First-principles data

[DFT (PBEsol)] MnTe (manganese(II) telluride) (P6_3/mmc, No. 194), -0.5% biaxial strain in the (0001) plane: a = 3.952 Å, ρ = 7.212 g/cc, nearest-neighbor distance averaged over all atoms = 2.760 Å, shortest Te–neighbor distance in the first coordination shell = 2.760 Å, longest Te bond length in the first coordination shell = 2.760 Å, out-of-plane strain normal to (0001) = 0.389 % [lab value: unstrained MnTe (hexagonal, P63/mmc): density 6 g/cm³ (298 K); unstrained MnTe (α, NiAs type, P63/mmc): a = 4.13, c = 6.672 Å (175 K)]
[PET-OMat-S (machine-learned potential)] Na2CoSnO4 (C2/m, No. 12): G_VRH = 57.10 GPa, VRH Young's modulus = 143.4 GPa, Poisson's ratio from the Hill-averaged bulk and shear moduli = 0.256, longitudinal sound velocity v_l (polycrystalline) = 5.870 km/s, polycrystalline transverse sound velocity = 3.362 km/s, Debye temperature from elastic constants = 488.2 K
[PET-MAD-S 1.6 (machine-learned potential)] SnS (F-43m) (remark: doubtful: it includes the strain energy of another functional's geometry): energy relative to the Pnma phase = 383.8 meV atom⁻¹
[RPBE] fcc cadmium metal: B_0 = 58 GPa [lab value: Cd (hcp, P63/mmc): bulk modulus 46.7 GPa]